First-principles data

| crystal | symmetry | theory | γ_surf [J m-2] |
|---|---|---|---|
| chalcopyrite CdGeP2(110) | - | r2SCAN+rVV10 | 0.8 |
| HfZr2Si2(301) | #127 | r²SCAN | 2.2 |
| CdSnGeSbP(1-10) | #1 | r²SCAN | 0.5 |
| Ca3MgTe4(01-18) | #166 | r²SCAN | 0.3 |